Computed values

crystal & space group & system & experimental value & method & remark & result \\
\hline
tetragonal TaCrN$_{2}$ & P4/mmm, #123 & - & - & DFT-PBEsol & - & formation energy -0.9 eV/atom \\
Sb2CO & P-6m2 & at 15 GPa & - & DFT-PBEsol & - & calculated band gap 0.0 eV \\
Ba2TiSnO6 & Amm2 & - & - & PBEsol+U & - & calculated band gap 1.8 eV \\
tetragonal Sr$_{2}$TiSnO$_{6}$ & P4/mmm, #123 & pressurized to 4 GPa & - & WC & - & calculated smallest direct gap 3.117 eV \\
tetragonal MnFeAl$_{2}$Sn$_{2}$ & P$\bar{4}$m2, #115 & biaxially strained by -1.2% in the (001) plane & - & AM05 & - & volume 16 Å³/atom \\
trigonal TaWCN & P3m1, #156 & - & - & DFT-PBEsol & - & density 15.36 g/cm³; mean distance to the nearest neighbour 2.198 Å; lattice constant a 2.902 Å; lattice constant c 5.794 Å; mean distance from the W site to its 6 nearest neighbours 2.198 Å \\
TlMnF3 & Pm-3m & +1.5% uniaxial strain along [001] & - & DFT (LDA) & doubtful & mean electron effective mass 0.47 m_e \\
delafossite LaCuO2 & R-3m & -0.75% biaxial strain in the (0001) plane & unstrained LaCuO2 (delafossite, R-3m): a = 3.833, c = 17.092 Å & DFT-PBE & - & lattice constant a 3.837 Å; lattice constant c 17.13 Å; density 5.348 g/cm³; mean distance to the nearest neighbour 1.973 Å; shortest distance from O to its first shell of neighbours 1.815 Å; longest distance from O to its first shell of neighbours 1.815 Å \\
orthorhombic WTi$_{2}$VO$_{8}$ & Pmmm, #47 & - & - & WC & - & net magnetic moment 0.2 μB/atom \\
cubic CoFe & Pm$\bar{3}$m, #221 & - & - & WC & - & formation energy 0.0 eV/atom \\
hexagonal NbFe$_{6}$Pb$_{6}$ & P6/mmm, #191 & - & - & DFT-PBEsol & - & formation energy 0.4 eV/atom \\
zinc-blende CdTe & - & in the unit cell of HgTe & unstrained CdTe (zincblende, F-43m): longitudinal speed of sound = 3.4 km/s (300 K), transverse speed of sound = 1.7 km/s (300 K), Debye temperature = 160 K (calorimetric, low-temperature limit) & MACE-MPA-0 (machine-learned potential) & - & longitudinal speed of sound in a polycrystal 2.992 km/s; transverse speed of sound in a polycrystal 1.494 km/s; elastic Debye temperature 149.7 K \\
tetragonal PtNi$_{3}$Al$_{4}$ & P4/mmm, #123 & - & - & optB88-vdW & - & volume 13 Å³/atom \\
CrFeB4 & P-6m2 & +2% uniaxial strain along [1-100] & - & PET-OMat-S (machine-learned potential) & - & volume 8 Å³/atom \\
monoclinic Hf$_{3}$Nb$_{2}$Cr$_{3}$N$_{8}$ & Pm, #6 & - & - & DFT-PBEsol & - & lattice constant a 5.441 Å; lattice constant b 3.092 Å; lattice constant c 9.802 Å; density 10.15 g/cm³; mean distance to the nearest neighbour 2.114 Å; β of the conventional cell 100.9 ° \\
tetragonal LiAgCl$_{2}$ & P4/mmm, #123 & - & - & PET-OMat-S (machine-learned potential) & without LO-TO splitting & highest zone-center phonon frequency 215 cm-1 \\